When Ge on Al's site next to N on O's site in alpha-Al2O3 (R-3c) (charge -1, spin 1/2, about C1 symmetry, nucleus: O with 3 Al at 1.82 to 1.95 Å and 1 Ge at 2.21 Å, 2.21 Å from the atom with the most spin) is calculated with HSE06 hybrid DFT (remark: this charge is never the stable one), the principal ¹⁷O hyperfine value (smallest in size) is -46.3 MHz, the principal ¹⁷O hyperfine value (middle in size) is -46.3 MHz, the principal ¹⁷O hyperfine value (largest in size) is -72.8 MHz and the core-polarization part of the isotropic ¹⁷O hyperfine coupling is 6.29 MHz.